Calculated properties

At the DFT (LDA) level, a neutral missing copper atom (site 1 of 2) in Cu₂Mg in P6₃/mmc (36 atoms/cell) shows a near-Fermi-level density of states (DOS, window half-width ≈ 0.4 eV) of 0.363 states/eV per atom. At the DFT-PBEsol level, BiPbK (101̄0) in P6₃mc (8.1 Å thick) shows a work function φ of 3.6 eV. At the HISS+SOC level, LaK₃F₆ (010) in C2/m (10.0 Å thick) (remark: doubtful: it includes the strain energy of another functional's geometry) shows a surface energy per unit area of 0.3 J/m². At the HSE06+D3 level, a sheet of SnPtO4 in C2/m (3 layers) shows a calculated lowest direct band-gap energy E_dir of 3.882 eV. According to DFT-PBEsol, the (11-20) surface of CsScGeBr6 in P312 (10.5 Å film) has a surface energy per unit area of 0.1 J/m². According to DFT-PBEsol, Al substituting for Sn (6-fold site) in CuCo2Sn2 in Pmma (25% Al) has a near-Fermi-level density of states (DOS, window half-width ≈ 0.4 eV) of 0.752 states/eV per atom, a spin polarization P close to the Fermi level of -11.60 %, a total magnetic moment per cell of 1.208 μ_B and a largest atomic spin magnetic moment of 0.398 μ_B. At the DFT-HSE06 level, platinum substituting for copper (next to 4 Al, 1 Cu and 3 Ni) in Al₂Cu₃Ni₃ in R3m (1 out of 12) (remark: doubtful: it includes the strain energy of another functional's geometry) shows an energy of substitution of -1.2 eV. According to DFT-HSE06, a free-standing 2D crystal of SnMnS₄ has a unit-cell parameter a of 3.548 angstrom, a lattice parameter b of 6.124 angstrom and a thickness t measured between outermost atomic centres of 2.816 angstrom.